First-principles data

## monoclinic In4PN2Sb (No. 6)
DFT-LDA results
remark: doubtful: it includes the strain energy of another functional's geometry
energy of mixing from In4N3Sb and In4P3Sb in the Pmm2 structure: 29.44 meV/atom